{"formula": "monoclinic AsBe2P3Si2", "sg": "C2", "xc": "r²SCAN", "density [g cm⁻³]": 2.92, "E_hull (compound itself excluded from the hull) [meV/atom]": 4, "cohesion energy [eV/atom]": 4.15}